Computed values

SCAN+rVV10 gives neutral Vac_Pt (next to 6 Pt, 5 Rh and 1 Ru) in Pt6Rh2Ru [C2/m, #12] (36 atoms/cell) a density of states N(E) averaged over approximately EF ± 0.4 eV of 1.329 states/eV per atom.
PBEsol gives Br_I in Sr2OI2 [Ibam, #72] (1 out of 12) a substitutional energy of -0.45 eV.
PBEsol predicts that Mo8CP3 [P422, #89] has a formation energy per atom of -0.23 eV atom⁻¹.
BEEF-vdW predicts that the (100) facet of NdB3O6 [C2/c, #15] (thickness t = 7.9 Å) (remark: doubtful: it includes the strain energy of another functional's geometry) has a surface energy per unit area of 1.07 J m⁻².
PBEsol gives FrSeO2F [P21/m] a calculated smallest direct gap of 3.548 eV.
MACE-MPA-0 (machine-learned potential) gives the (010) facet of BiCd2Ag3O6 [C2/m, #12] (thickness t = 15.2 Å) a surface energy per unit area of 0.49 J m⁻².
PBEsol gives neutral Vac_Ge (next to 3 C) in Ge3Si5C6 [Cm, #8] (42 atoms/cell) a density of states N(E) averaged over approximately EF ± 0.4 eV of 0.174 states/eV per atom.
AM05 predicts that Ga3Hf [Fmmm, #69] has a spectral reflectance at 589 nm of 59.96 %, a n(589 nm) of 5.638, a 589 nm extinction coefficient of 3.502, a n(193 nm) of 0.999 and a 193 nm extinction coefficient of 2.814.
PBEsol predicts that Cu_Ir in Sn4PtIr [P4/mmm, #123] (1 out of 4) (remark: doubtful) has a density of states N(E) averaged over approximately EF ± 0.4 eV of 0.332 states/eV per atom.
PBEsol predicts that Cd_Al (site 1 of 2) in TaAlBa2O6 [R-3m, #166] (1 out of 4) has a calculated widest gap in the density of states around EF of 3.336 eV and a calculated ε(lowest unoccupied) − ε(highest occupied) of 0.000 eV.
TASK gives Ce_Nb in lithium niobite (NbLiO2) (1 out of 8) (remark: doubtful: the moment doesn't fit the electron count, so bands are partly filled on this k-mesh) a total magnetization of the cell of 0.875 μB and a highest spin magnetic moment among all atomic sites of 0.172 μB.
LDA predicts that a film, in (010) orientation, of ZnCd4S5 (around 10 Å thick, {110} surface in the parent cubic setting, substitutional O on the outermost S sites) has an electron affinity of 4.94 eV.
r2SCAN predicts that CrZrBa2O6 [Fm-3m, #225] has a density of states N(E) averaged over approximately EF ± 0.4 eV of 0.325 states/eV per atom, a spin polarization around the Fermi energy of 99.90 % and a highest spin magnetic moment among all atomic sites of 1.886 μB.
r2SCAN gives neutral Vac_Ru (14-fold site) in Al5Ni2RhRu2 [P4mm, #99] (40-atom cell, μi = μi(pure element)) a formation energy E_f of 1.57 eV.
r2SCAN gives Zr_La (site 1 of 2) in RuLa3 [Pnma, #62] (4.17% Zr substitution) an a of 7.246 Å, a unit-cell edge length b of 10.07 Å, a unit-cell parameter c of 6.732 Å, a mean dopant–neighbour distance over the 2 closest atoms of 2.620 Å and an atomic volume change ΔΩ/Ω0 of -1.493 %.
PBEsol predicts that Sc2ZrNiCu2Ga3 [Amm2] has a compression modulus of 123 GPa.